Calculated properties

TiNbV₄ (F4̄3m) by SevenNet-0 (machine-learned potential) -> isotropic shear modulus μ (Hill approximation) 36.10 GPa, Young's modulus (Voigt–Reuss–Hill average) 101.3 GPa, elastic tensor component C11 220.1 GPa, elastic tensor component C12 152.1 GPa, elastic tensor component C44 37.56 GPa, Voigt-Reuss-Hill Poisson ratio ν_VRH 0.403
RhIn₂ (P4/mmm) by WC -> mean atomic volume 21.2 A^3/atom
LiAuC₂ (P6̄m2) by DFT (PBEsol) -> static dielectric constant ε_0 8.8
Ga₄GeSb₂Se (I4̄2m) by r2SCAN+rVV10+SOC -> mean atomic volume 26.0 A^3/atom